Formula, Space group, System, Method, Remark, Result
Zr3TiTa2Ge4, Amm2, -, r2SCAN+rVV10, -, volume 17.7 Å^3/atom
Ta3Ni4, I4/mmm, +1% uniaxial strain along [100], DFT (PBEsol), -, computed E_gap 0.00 eV
Ag12CuAu, Cmmm, "uniaxial strain ∥ [100]: +1%, transverse dimensions constant", r2SCAN meta-GGA, -, average nearest-neighbor distance 2.865 angstrom; shortest center-to-vertex distance in the Au coordination polyhedron 2.826 angstrom; distance from Au to its farthest first-shell neighbor 2.895 angstrom
Na2LiSbS4, I-4, on the lattice of Na2LiSbSe4, DFT (PBEsol), -, directional harmonic mean hole mass ⟨1/mh*⟩⁻¹ 1.423 mₑ
ordered Sc3Hf0.5Zr0.5, Pmm2, -, HSE06 hybrid DFT, -, computed E_gap 0.00 eV
Co2Al5, P6_3/mmc, -0.8% equibiaxial strain in (11-20), r2SCAN meta-GGA, -, D(E) averaged from about 0.4 eV below to about 0.4 eV above EF 0.254 states/eV per atom; total energy per atom referenced to zero strain 1.622 meV/atom; mean in-plane normal stress in the tension-positive convention -2.396 GPa
La2Rh4FeSb3, P-4m2, in the La2Rh4FeAs3 lattice, r2SCAN meta-GGA, -, bulk modulus K 227 GPa
GaB2NAs2, P3m1, -, DFT (PBEsol), -, bulk modulus K 142 GPa
CaCdOS, P63mc, +1% uniaxial strain along [0001], SCAN, -, average electron effective mass 0.29 mₑ
RbAgBr3, I4/m, +1% [100] uniaxial strain, r2SCAN meta-GGA, -, computed E_gap 0.00 eV
Ti2Cu7, Fmmm, -, DFT (PBEsol), without LO-TO splitting, ω_max(Γ) 397 cm^-1
Cs2Cd2PBi, P4mm, -, DFT-LDA, -, bulk modulus K 29 GPa
PuIn2, P6/mmm, -, WC, not the ground state, magnetic moment 1.91 μB/atom
Ca2Ir4ZnPb3, P-4m2, -, DFT (PBEsol), -, volume 21.1 Å^3/atom
La2ScAlO6, C2/m, -, CAM-B3LYP, -, computed E_gap 8.70 eV
magnesium cyanamide, R-3m, -0.5% equibiaxial strain in (11-20), DFT (PBEsol), doubtful, average electron effective mass 0.95 mₑ
PbSr2RhO5, Immm, -, r2SCAN meta-GGA, -, volume 14.7 Å^3/atom
RaVF6, R-3m, -, LAK, -, magnetic moment 0.12 μB/atom
Mn2CoSi, F-43m, -, rSCAN, -, D(E) averaged from about 0.2 eV below to about 0.2 eV above EF 0.913 states/eV per atom; average band velocity magnitude at EF 2.892 10⁵ m/s; spin polarisation near the Fermi level -57.94 %; highest spin moment of any atom 3.501 Bohr magnetons
C4H12Br4CuN2, C2/c, at 3 gigapascals, DFT-LDA, -, magnetic moment 0.04 μB/atom
HfAu5, Cmmm, -, PET-OMat-S (machine-learned potential), -, volume 18.4 Å^3/atom
La2AsBi, P4/mmm, -, DFT-LDA, -, volume 31.2 Å^3/atom
zinc metavanadate, Amm2, -, DFT (PBEsol), doubtful, directional harmonic mean hole mass ⟨1/mh*⟩⁻¹ 1.659 mₑ
B2 scandium phosphide, -, -, WC, -, D(E) averaged from about 0.2 eV below to about 0.2 eV above EF 0.655 states/eV per atom